compound & symmetry & system & method & net spin moment [Bohr magnetons per atom] \\
\hline
VS2 & - & atomically thin sheet, at the lattice parameters of WS2 & DFT-PBE & 0.32 \\
Co2Pd & P-3m1, trigonal & uniaxially strained by -1.5% along [0001] & DFT-PBEsol & 1.27 \\
VSnS4 & P2/m, monoclinic & under biaxial strain of -1.5% in the (100) plane & DFT (LDA) & 0.11 \\
Mn3PtNi2Sb3 & P3m1, trigonal & - & DFT-PBE & 1.33 \\